{"compound": "an adlayer of atomic Al on Mo(321)", "system": "1.11 nm² cell", "method": "optB88-vdW//rev-vdW-DF2", "remark": "not checked against measurements; lies above a mixture of thinner and denser layers in rev-vdW-DF2", "mean formation energy per adsorbate (3.6 per nm², against Al(s)) [eV]": -1.38, "mean formation energy per adsorbate (7.2 per nm², against Al(s)) [eV]": -1.27, "mean formation energy per adsorbate (9.0 per nm², against Al(s)) [eV]": -1.18, "mean formation energy per adsorbate (11.7 per nm², against Al(s)) [eV]": -1.04, "mean formation energy per adsorbate (12.6 per nm², against Al(s)) [eV]": -0.98, "mean formation energy per adsorbate (14.4 per nm², against Al(s)) [eV]": -0.87}
{"compound": "Cl-covered Al(100) at a coverage of 12.6 Cl atoms/nm², starting from the clean surface", "system": "removal of one surface atom as AlCl(g), 1.27 nm² cell", "method": "rev-vdW-DF2//r2SCAN+rVV10", "remark": "not checked against measurements; a rebuilt layer, which a real surface needn't reach; an upper bound", "removal energy (at the easiest site found, with any ligands taken from the surface) [eV]": 1.60}